DFT results

compound; space group; system; method; remark; result
monoclinic hafnium(IV) oxide; -; complex formed by the oxygen self-interstitial and a tin-for-hafnium substitution, charge 0, on the O site with 3 Hf at 2.04 to 2.14 Å, atom: O with 1 O at 1.49 Å and 3 Hf at 2.17 to 2.88 Å, part of the defect; r2SCAN ΔSCF; such values missed their lab check; "O 1s core-level binding energy shift relative to the average over O sites in the perfect crystal 1.88 eV; initial-state contribution to the O 1s core-level shift relative to the average over O sites in the perfect crystal 1.88 eV; core-hole screening component of the O 1s XPS chemical shift with respect to the mean over oxygen sites in the defect-free crystal 0.00 eV"
amorphous In-Ga-Zn oxide (In:Ga:Zn = 2:1:1); -; "O atom (of a hydroxyl; neighbours Ga at 1.94 Å (which has 4 O), Zn at 2.19 Å (5 O), Zn at 2.31 Å (4 O); H at 0.973 Å; 0.97 Å from the defect) at interstitial H (charge +1; as a hydroxyl; nearest metals Zn at 2.4 Å, Ga at 2.5 Å, In at 2.7 Å, Zn at 2.8 Å and Ga at 3.1 Å)"; HSE06 ΔSCF on r2SCAN geometries; "a learned potential made the glass; without the cell's charged background, about 0.2 eV higher per unit of positive charge"; O 1s binding energy relative to the average for oxygen in the defect-free film 1.90 eV
amorphous In-Ga-Zn oxide (In:Ga:Zn = 2:2:1); -; "hydroxyl's O at interstitial H (charge -1; with two electrons trapped on metals)"; r2SCAN ΔSCF; "a learned potential made the glass; without the cell's charged background, about 0.2 eV higher per unit of positive charge; some sites may ionize in a larger cell; some sites aren't minima in HSE06; some sites include a lasting rearrangement of the glass; most sites are probably less stable than at charge +1"; "mean O 1s core-level binding-energy shift over the 6 sites bonded to 3 In (relative to the O mean in the defect-free film) 0.83 eV; O 1s core-level shift (CLS) from the mean O 1s binding energy of the defect-free film, averaged over the 4 sites with 1 In and 1 Ga nearest neighbours 1.30 eV; ΔE_B(O 1s) relative to the O average in the defect-free film (mean of the 4 sites coordinated to 1 In, 1 Ga and 1 Zn) 1.25 eV"
low-density amorphous InGaZnO₄ (4.75 g/cm³); -; "O atom (neighbours Ga at 1.88 Å (which has 4 O), Ga at 1.95 Å (4 O), Ga at 2.02 Å (4 O); 1.68 Å from the defect) at an O vacancy (charge +2; the missing O was bonded to 1 In and 2 Ga; nearest metals Ga at 1.9 Å, Ga at 2.0 Å, In at 2.4 Å, Ga at 3.3 Å and Ga at 3.5 Å)"; r2SCAN ΔSCF; "not checked against measurements; a learned potential made the glass; without the cell's charged background, about 0.2 eV higher per unit of positive charge"; O 1s binding energy relative to the average for oxygen in the defect-free film 1.09 eV
amorphous HfO2 on amorphous SiO2; -; "O atom (bonded to 3 Hf at 2.00 to 2.20 Å; 3.5 Å from the defect's centre; 4.3 Å into the amorphous HfO2 from the interface) at interstitial H (charge -1; 3.0 Å into the amorphous HfO2 from the interface) in a stack"; PBEsol ΔSCF on HSE06 geometries; "atoms' shifts narrowly missed their lab check; one small model of the interface"; "O 1s binding energy shift relative to the average inside the defect-free amorphous HfO₂ -0.57 eV; oxygen 1s chemical shift excluding final-state screening, referred to the average photoemission line inside the amorphous HfO₂ film without the defect -0.56 eV; final-state shift ΔE_FS(O 1s) vs. the mean line inside a-HfO₂ without the defect -0.01 eV"
amorphous oxide with a metal composition of In:Ga:Zn = 3:1:1; -; "O atom (neighbours Ga at 1.89 Å (which has 4 O), Zn at 1.97 Å (3 O), Zn at 2.09 Å (5 O), In at 2.16 Å (5 O); 2.58 Å from the defect) at an O vacancy (charge +2; the missing O was bonded to 2 In and 2 Zn; nearest metals In at 2.2 Å, In at 2.3 Å, Zn at 2.4 Å, Zn at 2.8 Å and Zn at 3.0 Å)"; r2SCAN ΔSCF; "not checked against measurements; a learned potential made the glass; without the cell's charged background, about 0.2 eV higher per unit of positive charge"; O 1s binding energy relative to the average for oxygen in the defect-free film 1.05 eV
amorphous In₂O₃; -; "O atom (of a hydroxyl; neighbours In at 2.23 Å (which has 6 O), In at 2.26 Å (6 O), In at 2.29 Å (6 O); H at 0.973 Å; 0.97 Å from the defect) at interstitial H (charge -1; as a hydroxyl; nearest metals In at 2.7 Å, In at 2.9 Å, In at 2.9 Å, In at 3.0 Å and In at 3.2 Å)"; HSE06 ΔSCF on r2SCAN geometries; "a learned potential made the glass; the structure isn't a minimum in HSE06; it may ionize in a larger cell; metals trap two of the electrons, and in HSE06 such forms are almost never as stable as charge +1; includes a lasting rearrangement of the glass; without the cell's charged background, about 0.2 eV higher per unit of positive charge"; O 1s binding energy relative to the average for oxygen in the defect-free film 1.38 eV
all-amorphous HfO₂-on-InGaZnO₄ stack; -; "O atom (bonded to 3 Hf at 2.05 to 2.19 Å; 5.4 Å from the defect's centre; 4.1 Å into the amorphous HfO2 from the interface) at an O vacancy with added 2 F (charge 0; 0.8 Å into the amorphous HfO2 from the interface) in a stack"; PBEsol ΔSCF on HSE06 geometries; "atoms' shifts narrowly missed their lab check; one small model of the interface; includes a wider rearrangement of the stack; atoms move off their sites; the band offset between the layers probably has the wrong sign"; "O 1s binding energy shift relative to the average inside the defect-free amorphous InGaZnO₄ -1.10 eV; oxygen 1s chemical shift excluding final-state screening, referred to the average photoemission line inside the amorphous InGaZnO₄ film without the defect -1.30 eV; final-state shift ΔE_FS(O 1s) vs. the mean line inside a-InGaZnO₄ without the defect 0.20 eV"
Al2O3/SiO2 on Si(001); -; "O atom (bonded to 1 Si at 1.65 Å and 2 Al at 1.84 to 1.94 Å; 0.7 Å into the amorphous SiO2 from the SiO2/Al2O3 interface nearest the channel's upper face) in a stack"; r2SCAN ΔSCF on HSE06 geometries; "atoms' shifts narrowly missed their lab check; one small model of the interface"; O 1s BE shift (vs. mean line inside the a-SiO₂ on top of the channel) 0.83 eV
zincite (zinc monoxide); -; germanium-for-zinc substitution, charge +2, atom: O with 1 Ge at 1.79 Å and 3 Zn at 2.11 to 2.13 Å, 1.8 Å from the defect; r2SCAN ΔSCF; such values missed their lab check; "ΔBE(O 1s) vs. defect-free bulk 2.05 eV; initial-state component of the oxygen 1s XPS chemical shift, referenced to the defect-free host 2.01 eV; final-state contribution to the O 1s core-level shift relative to the perfect crystal 0.04 eV"
a-In-Zn-O (cation ratio In:Zn = 1:1); -; "O atom (neighbours Zn at 1.93 Å (which has 4 O), Zn at 1.97 Å (3 O), In at 2.18 Å (5 O), In at 2.34 Å (5 O); 2.77 Å from the defect) at an O vacancy (charge 0; the missing O was bonded to 2 In and 1 Zn; nearest metals Zn at 1.7 Å, In at 1.7 Å, In at 2.1 Å, In at 3.2 Å and In at 3.4 Å)"; HSE06 ΔSCF on r2SCAN geometries; "not checked against measurements; a learned potential made the glass"; O 1s binding energy relative to the average for oxygen in the defect-free film 0.20 eV
a-In-Ga-O (cation ratio In:Ga = 1:1); -; "O atom (of a hydroxyl; neighbours In at 2.11 Å (which has 5 O), In at 2.12 Å (6 O); H at 0.989 Å; 0.99 Å from the defect) at interstitial H (charge -1; as a hydroxyl; nearest metals Ga at 2.6 Å, In at 2.6 Å, In at 2.6 Å, In at 2.7 Å and In at 3.2 Å)"; r2SCAN ΔSCF; "a learned potential made the glass; it may ionize in a larger cell; metals trap two of the electrons, and in HSE06 such forms are almost never as stable as charge +1; without the cell's charged background, about 0.2 eV higher per unit of positive charge"; O 1s binding energy relative to the average for oxygen in the defect-free film 0.38 eV
diamond cubic elemental silicon; Fd3̄m; complex formed by an interstitial oxygen atom and an interstitial oxygen atom, charge 0, atom: O with 2 Si at 1.62 to 1.64 Å, part of the defect; HSE06 ΔSCF on r2SCAN geometries; "such values missed their lab check; one k-point can split like atoms by about 0.3 eV"; O 1s XPS chemical shift vs. interstitial O (q = 0) 0.25 eV
bare Cu(111); -; "O atom (in CH3O; bonded to C, and to 3 Cu of the surface) of reacted Ge(OMe)4 (split into C3H9GeO3 (on Cu) and CH3O (on Cu)), coverage 1.14 per nm²"; PBEsol ΔSCF on r2SCAN+rVV10 geometries; "not checked against measurements; other products may be lower"; core-level O 1s binding-energy shift (relative to O bonded to C and Ge in gaseous Ge(OMe)4, after adding the adsorbate-free surface's work function) -1.90 eV
amorphous In-Ga-Zn oxide (In:Ga:Zn = 1:3:6); -; O atom (neighbours Ga at 1.84 Å (which has 4 O), Ga at 1.87 Å (5 O), Zn at 1.92 Å (4 O)), defect-free, quenched sample 4; LAK ΔSCF on r2SCAN geometries; "not checked against measurements; a learned potential made the glass"; O 1s binding energy relative to the average for oxygen in the defect-free film 0.33 eV
monoclinic gallium sesquioxide; -; complex formed by the oxygen self-interstitial and a silicon-for-gallium substitution, charge +1, on the Ga site with 4 O at 1.84 to 1.87 Å and the O site with 3 Ga at 1.84 to 1.94 Å, atom: O with 1 O at 1.44 Å and 2 Ga at 1.93 Å, bonded to the defect's own O; r2SCAN ΔSCF; such values missed their lab check; "O 1s XPS chemical shift vs. the equivalent site in the defect-free crystal 2.46 eV; O 1s core-level binding energy shift relative to the average over O sites in the perfect crystal 2.23 eV; initial-state component of the oxygen 1s XPS chemical shift, referenced to the same crystallographic site in the defect-free host 2.25 eV; screening contribution to the O 1s binding-energy shift with respect to the corresponding site in the pristine crystal 0.21 eV"
bare NiAl(110) surface; -; "O atom (in CO; bonded to C) of reacted Mo(CO)6 (split into C5MoO5 (on Al and Ni) and CO (on Ni)), coverage = 1.08/nm2"; PBEsol ΔSCF on r2SCAN+rVV10 geometries; "not checked against measurements; other products may be lower"; O 1s binding energy plus the adsorbate-free surface's work function, minus the 1s binding energy of O bonded to C in gaseous hexacarbonylmolybdenum -2.59 eV
4H-SiC(0001) surface with each topmost Si atom capped by one H atom; -; "O atom (in OH; bonded to H, and to Si of the surface; donating an H bond to O) of reacted H2O2 (split into OH (with H from the slab, on Si) and H2O (with no bond to the surface)), coverage = 1.02/nm2"; HSE06 ΔSCF on r2SCAN+rVV10 geometries; "not checked against measurements; other products may be lower"; O 1s binding energy shift relative to the O atom bonded to H and O in gas-phase H₂O₂ -4.38 eV
(110)Si/SiO₂ structure (model no. 2); -; "O atom (bonded to 2 Si at 1.63 Å with an angle of 135°; 4.3 Å into the amorphous SiO2 from the interface) in a stack"; HSE06 ΔSCF; "atoms' shifts narrowly missed their lab check; one small model of the interface"; oxygen 1s binding energy minus its average over the interior of the amorphous SiO₂ layer 0.19 eV
low quartz (silicon(IV) oxide); -; complex formed by an oxygen monovacancy and an arsenic-for-silicon substitution, charge -1, atom: O with 1 Si at 1.61 Å and 1 As at 1.83 Å, 1.8 Å from the defect; r2SCAN ΔSCF; such values missed their lab check; "ΔBE(O 1s) vs. defect-free bulk -1.99 eV; initial-state component of the oxygen 1s XPS chemical shift, referenced to the defect-free host -1.23 eV; final-state contribution to the O 1s core-level shift relative to the perfect crystal -0.76 eV"
amorphous In-Ga-Zn oxide (In:Ga:Zn = 4:1:1); -; O atom (neighbours Zn at 1.97 Å (which has 4 O), Zn at 2.08 Å (5 O), In at 2.12 Å (5 O), In at 2.21 Å (6 O)), defect-free, quenched sample 4; HSE06 ΔSCF on r2SCAN geometries; "not checked against measurements; a learned potential made the glass"; O 1s binding energy relative to the average for oxygen in the defect-free film -0.22 eV
amorphous oxide with a metal composition of In:Ga:Zn = 5:1:6; -; O atom (neighbours Zn at 1.99 Å (which has 4 O), In at 2.12 Å (5 O), In at 2.16 Å (5 O)), pristine structure from quench run 2; HSE06 ΔSCF on r2SCAN geometries; "not checked against measurements; a learned potential made the glass"; O 1s binding energy relative to the average for oxygen in the defect-free film -0.49 eV
bare (010) surface of NiSi (space group Pnma, b < a and b < c); -; "O atom (bonded to Ru, and to Si of the surface; one of 3 alike) of intact adsorbed RuO4, coverage = 0.89/nm2"; r2SCAN ΔSCF on r2SCAN+rVV10 geometries; "not checked against measurements; the thin slab distorts; the surface is metastable, as it has a lower form; partly dissociated, with a bond stretched by over 18%; at best metastable, as a reacted form is lower"; "O 1s binding energy plus the adsorbate-free surface's work function minus the 1s binding energy of O bonded to Ru in gaseous RuO₄ -5.40 eV; initial-state term of ΔE_B(O 1s) relative to O attached to Ru in RuO₄ gas, after adding the work function Φ of the adsorbate-free surface -2.88 eV; electronic relaxation part of the work-function-corrected oxygen 1s XPS shift vs. O attached to Ru in RuO₄ vapour (Φ of the adsorbate-free surface added) -2.52 eV"
a-Ga-Zn-O (cation ratio Ga:Zn = 5:1); -; "O atom (of a hydroxyl; neighbours Ga at 1.90 Å (which has 4 O), Ga at 1.93 Å (5 O); H at 0.996 Å; 1.0 Å from the defect) at an O vacancy holding two H (charge +2; as one H on metal and a hydroxyl; the missing O was bonded to 2 Ga and 2 Zn; nearest metals Ga at 1.8 Å, Zn at 2.2 Å, Ga at 2.3 Å, Zn at 2.5 Å and Ga at 3.2 Å)"; r2SCAN ΔSCF; "a learned potential made the glass; without the cell's charged background, about 0.2 eV higher per unit of positive charge"; O 1s binding energy relative to the average for oxygen in the defect-free film 0.99 eV